{"compound": "Hf3Mn2Ga6", "space_group": "Pmmn", "system": "(010) surface, ending in HfGa4 over Ga", "method": "r2SCAN meta-GGA", "E_vac − EF [eV]": 4.4}
{"compound": "Au3 Y1", "space_group": "No. 59", "system": "(001)-oriented surface, terminated by 2 Au, with YAu beneath", "method": "r2SCAN meta-GGA", "E_vac − EF [eV]": 4.3}
{"compound": "Cu2 Hg1 S1 Sn1 Te3", "space_group": "No. 8", "system": "(001)-oriented surface, terminated by half a plane of Cu, with Te beneath", "method": "r2SCAN+rVV10", "E_vac − EF [eV]": 4.9}
{"compound": "Pt1 Sc2 Zn1", "space_group": "No. 225", "system": "(110)-oriented surface, Pt1 Sc2 Zn1-terminated, with Pt1 Sc2 Zn1 beneath", "method": "r2SCAN meta-GGA", "E_vac − EF [eV]": 3.7}
{"compound": "Ge5 Mn3", "space_group": "No. 118", "system": "(001)-oriented surface, terminated by half a plane of MnGe2, with Mn beneath", "method": "r2SCAN meta-GGA", "E_vac − EF [eV]": 4.3}
{"compound": "Al2 Cr1", "space_group": "No. 62", "system": "(210)-oriented surface, Al2 Cr1-terminated, with Al2 Cr1 beneath", "method": "r2SCAN meta-GGA", "E_vac − EF [eV]": 4.3}
{"compound": "Ag1 Mg2 Sc2", "space_group": "No. 139", "system": "(101)-oriented surface, terminated by half a plane of Ag, with Mg beneath", "method": "r2SCAN meta-GGA", "E_vac − EF [eV]": 3.6}
{"compound": "Zn2GaCr3Te8", "space_group": "R-3m", "system": "(0001) surface, ending in half a plane of Ga over Zn", "method": "r2SCAN+rVV10", "E_vac − EF [eV]": 5.0}
{"compound": "Fe6 Ta7", "space_group": "No. 166", "system": "(01-12)-oriented surface, Ta-terminated, with Ta and Fe beneath", "method": "r2SCAN meta-GGA", "E_vac − EF [eV]": 3.7}
{"compound": "NpCu4Al8", "space_group": "I4/mmm", "system": "(101) surface, ending in Al over Al and Cu2Al2", "method": "r2SCAN meta-GGA", "E_vac − EF [eV]": 4.3}
{"compound": "SrAg2InGe", "space_group": "Imm2", "system": "(103) surface, ending in In over Ge", "method": "r2SCAN meta-GGA", "E_vac − EF [eV]": 3.7}
{"compound": "As4 Ge1 Zn2", "space_group": "No. 62", "system": "(100)-oriented surface, As-terminated, with Zn2GeAs beneath", "method": "r2SCAN meta-GGA", "E_vac − EF [eV]": 5.0}
{"compound": "YZn12", "space_group": "I4/mmm", "system": "(100) surface, ending in YZn4 over Zn", "method": "r2SCAN meta-GGA", "E_vac − EF [eV]": 4.3}
{"compound": "C6 Sr1", "space_group": "No. 194", "system": "(0001)-oriented surface, terminated by 6 C, with Sr beneath", "method": "r2SCAN meta-GGA", "E_vac − EF [eV]": 3.6}
{"compound": "P1 Rh2", "space_group": "No. 225", "system": "(100)-oriented surface, P-terminated, with 2 Rh beneath", "method": "r2SCAN meta-GGA", "E_vac − EF [eV]": 4.8}
{"compound": "Co1 Ga1 V6", "space_group": "No. 200", "system": "(111)-oriented surface, terminated by 3 V, with Co beneath", "method": "r2SCAN meta-GGA", "E_vac − EF [eV]": 3.6}